Simulation summary

## Ga4BP4Sb (R3m), at 3 GPa
SevenNet-l3i5 (machine-learned potential) results
volume: 19 Å³ per atom

## Hf2InN (P63/mmc), +2% biaxial strain in the (11-20) plane
DFT-r2SCAN results
lowest optical phonon at the zone centre (negative if imaginary): 47.68 cm⁻¹

## Sn<sub>2</sub>MgBeP<sub>4</sub> (I-42m), on the lattice of BeMgSn2As4
PBE0 results
calculated band gap: 1.8 eV

## B<sub>3</sub>PAsSb (P3m1), +1.6% uniaxial strain along [0001], other dimensions held
DFT-r2SCAN results
mean distance to the nearest neighbour: 2.061 Å
shortest distance from Sb to its first shell of neighbours: 2.179 Å
longest distance from Sb to its first shell of neighbours: 2.317 Å

## AlAuMg<sub>2</sub>Te<sub>4</sub> (I-42m)
PBEsol+D3(BJ) results
formation energy: -0.4 eV per atom

## CaGa2Si2 (P-3m1), on the lattice of LaGa2Si2
HSEsol+SOC results
density of states within about 0.2 eV of the Fermi level: 0.225 states/eV per atom

## Zn<sub>2</sub>Au<sub>4</sub>CdMgBa<sub>2</sub> (C222)
rVV10 results
remark: doubtful: it includes the strain energy of another functional's geometry
formation energy: -0.5 eV per atom

## MgGa2Se2Te2 (C2), +1% biaxial strain in the (100) plane
MACE-MPA-0 (machine-learned potential) results
energy relative to the unstrained cell: 0.867 meV/atom
mean in-plane stress, positive in tension: 0.462 GPa